Simulation summary

When a wurtzite-structured Zn0.67Mg0.33O(0001) thin film with zirconium-terminated ZrB2(0001) top and bottom electrodes shorted together (8 cation planes thick, ordered alloy with zigzag chains of the rarer cation, AlB2-type ZrB2 strained to fit the film, single domain, at the interface that the polarization points toward) is calculated with r2SCAN+rVV10 (remark: not checked against measurements; an interface reacted), the interfacial O–Zr contact density (O in the film, Zr in the electrode) is 33.0 per nm², the closest O(film)···Zr(electrode) contact is 2.21 Å, the average length of interfacial contacts between O atoms of the film and Zr atoms of the electrode is 2.23 Å, the interfacial Mg–Zr contact density (Mg in the film, Zr in the electrode) is 11.0 per nm², the closest Mg(film)···Zr(electrode) contact is 3.72 Å and the average length of interfacial contacts between Mg atoms of the film and Zr atoms of the electrode is 3.73 Å.
When the short-circuited Zr(0001)/Pca2_1-HfO2(001)/Zr(0001) heterostructure (8 cation planes thick, hcp Zr strained to fit the film, abrupt single-domain model, polarization counted from cubic fluorite, at the interface that the polarization points away from) is calculated with r2SCAN+rVV10 (remark: not checked against measurements; the electrode is strained by up to 7.1%; an electrode reconstructed), the interfacial O–Zr contact density (O in the film, Zr in the electrode) is 25.5 per nm², the closest O(film)···Zr(electrode) contact is 2.16 Å, the average length of interfacial contacts between O atoms of the film and Zr atoms of the electrode is 2.31 Å, the interfacial Hf–Zr contact density (Hf in the film, Zr in the electrode) is 34.4 per nm², the closest Hf(film)···Zr(electrode) contact is 2.94 Å and the average length of interfacial contacts between Hf atoms of the film and Zr atoms of the electrode is 3.55 Å.